Q: What does PBEsol on r2SCAN+rVV10 geometries give for Y in place of Hf at the 180° domain wall on (100) in polar orthorhombic (Pca21) Hf0.5Zr0.5O2 (with the tetragonal pattern kept and the polar layers in register, cations ordered in planes that alternate along c, charge -1, defect at (0, 0, 0) of the non-polar parent's cell, one defect per 51 Å² of wall) (remark: not checked against measurements; the two domains differ here, though by symmetry they shouldn't; uncorrected for its images' field, which can attract the wall)?
A: The absolute domain-to-domain energy difference of the defect is 0.028 eV.

Q: What does r2SCAN+rVV10 give for a vacancy of O at the head-to-tail 90° domain wall on (011) in polar orthorhombic (Pca21) HfO2 (a twin that exchanges b and c, by the operation (a,c,b), charge +2, defect at (0.25, 0.75, 0.75) of the non-polar parent's cell, 3-fold O site, one defect per 74 Å² of wall) (remark: not checked against measurements; the periodic cell distorts the wall's potential step; uncorrected for its images' field, which can attract the wall)?
A: The absolute domain-to-domain energy difference of the defect is 0.000 eV.

Task: estimate the r2SCAN+rVV10 result for Al_Zr–V_O pair at the 180° (100) DW in polar o-phase ZrO2 (Pca2_1) (with the tetragonal pattern reversed and the polar layers in register, charge +1, defect at (0, 0, 0) and (0.25, -0.25, 0.25) of the non-polar parent's cell, 3-fold O site, one defect per 51 Å² of wall) (remark: not checked against measurements; the defect changes its form as the wall passes; uncorrected for its images' field, which can attract the wall).
Answer: absolute domain-to-domain energy difference of the defect 0.012 eV

Task: estimate the PBEsol on r2SCAN+rVV10 geometries result for La-for-Al substitution at the (10-10) 180° domain wall of wurtzite-structure AlN (zigzag-type IDB*, defect charge state 0, defect coverage of one per 93 Å² of wall) (remark: not checked against measurements).
Answer: absolute domain-to-domain energy difference of the defect 0.000 eV

Task: estimate the r2SCAN+rVV10 result for Al in place of Hf paired with a vacancy of O at the 180° domain wall on (100) in polar orthorhombic (Pca21) Hf0.5Zr0.5O2 (with the tetragonal pattern reversed and the polar layers in register, cations ordered in planes that alternate along c, charge +1, defect at (0, 0, 0) and (-0.25, -0.25, -0.25) of the non-polar parent's cell, 3-fold O site, one defect per 51 Å² of wall) (remark: not checked against measurements; the defect changes its form as the wall passes; the defect's form is only metastable; uncorrected for its images' field, which can attract the wall).
Answer: absolute domain-to-domain energy difference of the defect 0.117 eV

Task: estimate the HSE06 on r2SCAN+rVV10 geometries result for Y_Zr–V_O pair at the 180° (010) DW in polar o-phase ZrO2 (Pca2_1) (wall: locally Pbca with tetragonal pattern reversed and polar layers in register, charge: +1, defect positions: (0, 0, 0) and (-0.25, -0.25, 0.25) in nonpolar parent cell, site: O (CN 3), wall area per complex: 54 Å²) (remark: not checked against measurements; uncorrected for its images' field, which can attract the wall; the defect changes its form as the wall passes).
Answer: absolute domain-to-domain energy difference of the defect 0.002 eV

Task: estimate the r2SCAN+rVV10 result for Al in place of Hf paired with a vacancy of O at the 180° domain wall on (100) in polar orthorhombic (Pca21) HfO2 (with the tetragonal pattern reversed and the polar layers in register, charge +1, defect at (0, 0, 0) and (-0.25, -0.25, -0.25) of the non-polar parent's cell, 3-fold O site, one defect per 51 Å² of wall) (remark: not checked against measurements; the defect partly reverses its neighbours; uncorrected for its images' field, which can attract the wall; the defect changes its form as the wall passes).
Answer: absolute domain-to-domain energy difference of the defect 0.005 eV

Task: estimate the r2SCAN+rVV10 result for N-for-O substitution at the (100)-plane 180° ferroelectric domain wall in o-phase (Pca2_1) ZrO2 (tetragonal mode in phase across the wall, in-register polar layers, -1 charge state, defect position (0.25, 0.75, 0.25) in nonpolar parent cell units, O site of coordination number 3, one defect every 51 Å² of wall) (remark: not checked against measurements; uncorrected for its images' field, which can attract the wall).
Answer: absolute domain-to-domain energy difference of the defect 0.004 eV

Q: What does r2SCAN on r2SCAN+rVV10 geometries give for La in place of Hf paired with a vacancy of O at the 180° domain wall on (100) in polar orthorhombic (Pca21) HfO2 (with the tetragonal pattern kept and the polar layers in register, charge +1, defect at (0.5, 0, 0.5) and (0.25, -0.25, 0.25) of the non-polar parent's cell, 3-fold O site, one defect per 51 Å² of wall) (remark: not checked against measurements; the defect changes its form as the wall passes; uncorrected for its images' field, which can attract the wall)?
A: The absolute domain-to-domain energy difference of the defect is 0.875 eV.

Q: What does HSE06 on r2SCAN+rVV10 geometries give for Zr-for-Hf substitution at the (100)-plane 180° ferroelectric domain wall in o-phase (Pca2_1) HfO2 (tetragonal order parameter of equal sign on both sides, polar layers in registry, charge q = 0, defect at (0, 0, 0) referred to the nonpolar parent cell, 51 Å² of wall per defect) (remark: not checked against measurements)?
A: The absolute domain-to-domain energy difference of the defect is 0.001 eV.

Q: What does PBEsol on r2SCAN+rVV10 geometries give for Si-for-Hf substitution at the (110)-plane 180° ferroelectric domain wall in o-phase (Pca2_1) Hf0.5Zr0.5O2 (with the tetragonal pattern reversed and the polar layers in register, cations ordered in planes that alternate along c, charge 0, defect at (0, 0, 0) of the non-polar parent's cell, one defect per 74 Å² of wall) (remark: not checked against measurements)?
A: The absolute domain-to-domain energy difference of the defect is 0.001 eV.

Task: estimate the r2SCAN on r2SCAN+rVV10 geometries result for Mg-for-Al substitution at the (21-30) 180° domain wall of wurtzite-structure AlN (inversion domain boundary (IDB*) stepping via migration of its kinks, kink spacing 2½ cells, -2% biaxial strain normal to the polar axis, q = -1, 81 Å² of wall per defect) (remark: not checked against measurements; uncorrected for its images' field, which can attract the wall).
Answer: absolute domain-to-domain energy difference of the defect 0.000 eV

Q: What does LDA on r2SCAN+rVV10 geometries give for As-for-N substitution at the (21-30) 180° domain wall of wurtzite-structure AlN (an IDB* broken by a kink at every 2.5 cells, which steps forward by shifting these kinks along, carrying one defect of charge 0 on every 82 Å² of wall) (remark: not checked against measurements)?
A: The absolute domain-to-domain energy difference of the defect is 0.000 eV.

Q: What does LDA on r2SCAN+rVV10 geometries give for Y in place of Hf paired with a vacancy of O at the 180° domain wall on (100) in polar orthorhombic (Pca21) HfO2 (with the tetragonal pattern reversed and the polar layers in register, charge +1, defect at (0, 0, 0) and (0.25, -0.25, -0.25) of the non-polar parent's cell, 3-fold O site, one defect per 51 Å² of wall) (remark: not checked against measurements; the defect changes its form as the wall passes; uncorrected for its images' field, which can attract the wall)?
A: The absolute domain-to-domain energy difference of the defect is 0.159 eV.

Q: What does PBEsol on r2SCAN+rVV10 geometries give for a vacant O site at the 180° domain wall lying in the (100) plane of the polar o-phase (Pca2₁) of Hf0.5Zr0.5O2 (with the tetragonal pattern reversed and the polar layers in register, cations ordered in planes that alternate along c, charge +1, defect at (0.25, 0.75, 0.25) of the non-polar parent's cell, 3-fold O site, one defect per 51 Å² of wall) (remark: not checked against measurements; uncorrected for its images' field, which can attract the wall)?
A: The absolute domain-to-domain energy difference of the defect is 0.005 eV.

Q: What does HSE06 on r2SCAN+rVV10 geometries give for La_Hf–V_O pair at the 180° (010) DW in polar o-phase Hf0.5Zr0.5O2 (Pca2_1) (with the tetragonal pattern reversed and the polar layers in register, which is locally Pbca, cations ordered in planes that alternate along c, charge +1, defect at (0, 0, 0) and (-0.25, -0.25, 0.25) of the non-polar parent's cell, 3-fold O site, one defect per 53 Å² of wall) (remark: not checked against measurements; uncorrected for its images' field, which can attract the wall; the defect changes its form as the wall passes)?
A: The absolute domain-to-domain energy difference of the defect is 0.001 eV.

Q: What does r2SCAN on r2SCAN+rVV10 geometries give for Gd in place of Hf paired with a vacancy of O at the 180° domain wall on (010) in polar orthorhombic (Pca21) HfO2 (with the tetragonal pattern reversed and the polar layers in register, which is locally Pbca, charge +1, defect at (0, 0, 0) and (0.25, -0.25, -0.25) of the non-polar parent's cell, 3-fold O site, one defect per 53 Å² of wall) (remark: not checked against measurements; the defect partly reverses its neighbours; the defect changes its form as the wall passes; the defect's form is only metastable; uncorrected for its images' field, which can attract the wall)?
A: The absolute domain-to-domain energy difference of the defect is 0.219 eV.

Task: estimate the r2SCAN on r2SCAN+rVV10 geometries result for an interstitial proton attached to O at the 180° domain wall lying in the (010) plane of the polar o-phase (Pca2₁) of HfO2 (Pbca-like boundary, tetragonal distortion in antiphase, polar layers in registry, net defect charge +1 e, at reduced coordinates (0.25, 0.25, 0.25) of the nonpolar parent phase, 4-fold O site, one defect every 53 Å² of boundary) (remark: not checked against measurements; the proton changes its anion as the wall passes; uncorrected for its images' field, which can attract the wall).
Answer: absolute domain-to-domain energy difference of the defect 0.000 eV

Q: What does PBEsol on r2SCAN+rVV10 geometries give for La_Zr–V_O pair at the 180° (010) DW in polar o-phase ZrO2 (Pca2_1) (tetragonal distortion in phase across the boundary, polar layers not offset, net charge +1, pair at nonpolar parent coordinates (0, 0, 0) and (-0.25, -0.25, -0.25), O site of coordination number 3, 54 Å² of boundary per pair) (remark: not checked against measurements; the defect's form is only metastable; uncorrected for its images' field, which can attract the wall; the defect changes its form as the wall passes)?
A: The absolute domain-to-domain energy difference of the defect is 0.236 eV.

Task: estimate the r2SCAN+rVV10 result for a proton bound to O at the 180° domain wall on (100) in polar orthorhombic (Pca21) Hf0.5Zr0.5O2 (with the tetragonal pattern kept and the polar layers in register, cations ordered in planes that alternate along c, charge +1, defect at (0.25, 0.75, 0.25) of the non-polar parent's cell, 3-fold O site, one defect per 51 Å² of wall) (remark: not checked against measurements; uncorrected for its images' field, which can attract the wall).
Answer: absolute domain-to-domain energy difference of the defect 0.022 eV